## LaThPt4Si4 [C2/m, monoclinic], V_Si× (site 2 of 2), supercell size: 30 atoms
HSE12s results
density of states within about 0.4 eV of the Fermi level: 0.407 states/eV per atom

## dicalcium cuprate [Immm, orthorhombic], Se_Cu, 1 in every 5 substituted
optB88-vdW results
density of states within about 0.4 eV of the Fermi level: 0.118 states/eV per atom

## MgZn5S2Se4 [Cm, monoclinic], Mg_Zn× (site 5 of 5), 24-atom cell, μ_i = μ_i(pure element)
LAK results
remark: doubtful: it includes the strain energy of another functional's geometry
formation energy: -0.9 eV

## KSnFBr2 [P21/m, monoclinic]
r²SCAN+D3(BJ) results
calculated band gap: 3.3 eV

## CsScCdCl6 [P312, trigonal]
LDA results
calculated band gap: 3.4 eV

## BaRuP [P4/nmm]
PBEsol results
bulk modulus: 37 GPa

## LaZrCu(001) surface [Cmcm, orthorhombic], film 9.9 angstroms in thickness
HSE06 results
work function: 3.4 eV

## Cs3MnO3 [P1, triclinic], Rb_Cs (5-fold site), 1 in every 12 substituted
HSE06 results
calculated widest gap near the Fermi level: 3.012 eV
calculated gap between filled and empty levels: 3.012 eV
net spin moment of the cell: 0.000 μB
largest spin moment on one atom: 3.296 μB